First-principles data

At the rev-vdW-DF2 level, the reaction Pt(MeCp)(CH3)2* → Pt(MeCp)(CH3)* + CH3* on Si-terminated PtSi(011) (axes b < a < c) (remark: the barrier may be far too high, as the path may not begin at the reactant's lowest pose) shows a Pt-C bond length in the transition state (breaking bond) of 2.34 angstrom, a TS imaginary mode frequency with a frozen slab (absolute value) of 104 1/cm, a net adsorbate charge at the transition state from Bader analysis of -1.00 e and a ΔE_ZPE‡ for the forward reaction of -0.04 eV.